First-principles data

crystal; symmetry; functional; remark; result; experimental value
LaTiNbO6; Pna2_1; r2SCAN meta-GGA; -; density 5.50 g/cm³; -
manganese aluminum; I4_1/amd; r2SCAN meta-GGA; elastically unstable; density 4.88 g/cm³; MnAl (τ (L1_0), P4/mmm): density = 5.2 g/cm³
ZrTa2Co9; R-3m; r2SCAN meta-GGA; -; density 10.7 g/cm³; -
Y2FeAu; P4/mmm; r2SCAN meta-GGA; -; density 8.10 g/cm³; -
Ca2Cu4GeSb3; P-4m2; r2SCAN meta-GGA; -; density 6.31 g/cm³; -
BaCu2Sn2; I4/mmm; r2SCAN meta-GGA; -; density 6.97 g/cm³; -
Y2Cu3Ga; Fmmm; r2SCAN meta-GGA; -; density 6.41 g/cm³; -
IrAt3; C2/m; r2SCAN+rVV10; -; "density 9.63 g/cm³; formation energy with spin-orbit coupling 0.122 eV/atom"; -